Simulation summary

According to PET-MAD-S 1.6 (machine-learned potential), cubic ScZrIrAg (F-43m) has a lowest zone-centre optic mode frequency (negative when imaginary) of 71.46 cm^-1.
According to vdW-DF3-opt2, the (100) surface of Ba2CdBi2 (Cmc21) (10.0 Å film) (remark: doubtful: it includes the strain energy of another functional's geometry) has an E_surf of 0.7 J/m2.
At the DFT (LDA) level, the cubic TiNbMnRu (110) surface (F-43m) (8.6 Å film) (remark: doubtful: it includes the strain energy of another functional's geometry) shows an E_surf of 2.9 J/m2.
At the DFT (r2SCAN) level, a Fe_In center (site 1 of 7) in monoclinic In7P2As3Sb2 (Cm) (1 in 21) (remark: doubtful: the moment doesn't fit the electron count, so bands are partly filled on this k-mesh) shows a net spin magnetic moment per cell of 4.778 μB and a maximum spin magnetic moment on a single atom of 3.436 μB.
According to MS1, V substituting for Si (site 2 of 2) in SiO2 (C2/c) (1 in 18) has a calculated HOMO-LUMO energy gap ΔEHL of 1.081 eV.
According to r2SCAN+SOC, a neutral Sb vacancy in Nb2CSb (R-3m) (28-atom cell, from the pure elements) has an E_form of 1.9 eV.
According to TM, trigonal Ag5Cu (P-3m1) has a DOS within ~0.4 eV of EF of 0.258 states/eV per atom.
At the DFT (r2SCAN) level, a V_Cl^{0} center in a sheet of CaO4Cl2 (28-atom cell) (remark: doubtful) shows an EA of 3.2 eV.
According to HISS, a Cl_Se center (site 2 of 2) in monoclinic Cu2CdSnSSe3 (Cm) (1 in 12) (remark: doubtful) has a calculated widest band gap in the vicinity of the Fermi level of 0.707 eV.
At the LAK level, the zinc-blende BAs (110) surface (11.8 Å film) shows an EA of 4.8 eV.
At the hybrid DFT (HSE06) level, Ca3Co4Si4 (I-42m) shows a DOS within ~0.4 eV of EF of 0.418 states/eV per atom.
According to DFT (r2SCAN), a He_i^{0} center in trigonal KAgRuF6 (P312) (27-atom cell) has a maximum atomic displacement in the host lattice of 0.347 Å.
According to HSE12s+SOC, the tetragonal Nb2In5 (100) surface (P4/mbm) (15.0 Å film) has a DOS within ~0.2 eV of EF of 0.479 states/eV per atom.
At the SOGGA level, the orthorhombic Y3RhPd2InSn2 (010) surface (Amm2) (13.3 Å film) (remark: doubtful: it includes the strain energy of another functional's geometry) shows an E_surf of 1.5 J/m2.
According to DFT (r2SCAN), a slab cut parallel to the (001) plane of Ti2Co7 (about 12 Å thick) (remark: doubtful) has a workfunction of 4.7 eV.
According to DFT (PBEsol), monoclinic Cu3Co2Pt4 (C2/m) has a DOS within ~0.4 eV of EF of 0.998 states/eV per atom, a spin polarisation near the Fermi level of -52.11 % and a maximum spin magnetic moment on a single atom of 1.838 μB.
At the DFT (r2SCAN) level, the (10-10) surface of Y2ZrN3 (P-3m1) (5.8 Å film) shows a DOS within ~0.2 eV of EF of 0.319 states/eV per atom.
According to PBEsol+DMFT, a Mn_Fe center in monoclinic LiFeAl2O6 (C2/m) (1 in 5) (remark: not the ground state) has a maximum long-time d-shell magnetic moment in the paramagnetic phase of 2.925 μB and a largest equal-time local magnetic moment of any d shell of 3.179 μB.
At the r2SCAN+rVV10 level, Ni substituting for Au (6-fold site) in Au7ZnIn2Sb2 (Fmmm) (1 in 14) shows a DOS within ~0.4 eV of EF of 0.343 states/eV per atom.
At the DFT (LDA) level, a two-dimensional crystal of monoclinic Sb2STe2 (Pm) (2 layers) (remark: doubtful) shows a valence band maximum below the vacuum level of 5.4 eV.
At the DFT (r2SCAN) level, trigonal BaZrPd2Sb2 (P-3m1) shows a ΔHf of -1.0 eV/atom.
At the mBEEF level, the tetragonal AcZnPO (100) surface (P4/nmm) (6.1 Å film) (remark: doubtful: it includes the strain energy of another functional's geometry) shows an E_surf of 0.9 J/m2.
At the DFT (PBEsol) level, a Zn_Ga center (next to 1 As and 3 Sb) in monoclinic In5Ga2As3Sb4 (Cm) (1 in 6) (remark: doubtful) shows a substitution energy of 0.4 eV.
According to PET-OMat-S (machine-learned potential), orthorhombic LaYZn4Ga4 (Cmmm) has a mean atomic volume of 19 Å^3/atom.
According to DFT (PBEsol), the tetragonal K2CdGeSe4 (001) surface (I-42m) (6.8 Å film) has a valence band maximum below the vacuum level of 5.7 eV.
At the DFT (PBEsol) level, a Pb_Si center (site 4 of 4) in orthorhombic Sn3Si4Ge7 (Imm2) (1 in 8) shows a substitution energy of 0.6 eV.
According to DFT (PBEsol), Ca substituting for Ba in BaYCu2Ge2 (P-3m1) (1 in 4) has a DOS within ~0.4 eV of EF of 0.417 states/eV per atom.
According to hybrid DFT (HSE06), monoclinic AgAu7CuSn2 (Cm) has a DOS within ~0.4 eV of EF of 0.265 states/eV per atom.
According to MACE-MPA-0 (machine-learned potential), In2Al5P3Sb4 (R3m) has a Voigt–Reuss–Hill shear modulus of 24.24 GPa, a Hill-averaged Young's modulus of 64.16 GPa, a C11 of 97.20 GPa, a C12 of 44.35 GPa, a C13 of 38.29 GPa and a C33 of 109.1 GPa.
According to BLYP, MgMoF6 (R-3) has a DOS within ~0.4 eV of EF of 0.509 states/eV per atom, a spin polarisation near the Fermi level of 100 % and a maximum spin magnetic moment on a single atom of 1.576 μB.
At the PET-OMAD-S (machine-learned potential) level, rhombohedral MgHfAs2 (R3m) (remark: without LO-TO splitting) shows a highest optical phonon frequency at Γ of 238 cm^-1.
According to r2SCAN+rVV10, Pd substituting for S in GaS (R-3m) (1 in 14) has a substitution energy of 2.2 eV.